DFT results

| formula | system | functional | remark | Zn 2p3/2 BE shift from the substrate signal [eV] |
|---|---|---|---|---|
| hydroxylated wurtzite ZnO(0001), with 5.6 bridging OH per nm² | surface Zn atom (bonded to 4 O; 1.3 Å below the adsorbate-free surface's top heavy atom; one of 2 alike) beside the adsorbed product of the step O-SnMe3* + H2O → O-SnMe2(OH)* + CH4 (earlier: SnMe4 binds at O-H and loses Me as CH4), coverage 0.92 per nm² | HSE06 ΔSCF on r2SCAN+rVV10 geometries | its lab check passed, but had no case like this; the slab has an unscreened polarization field; the slab's own field lowers the top's lines by roughly 0.2 eV against the substrate's; the product may have lower forms | 0.49 |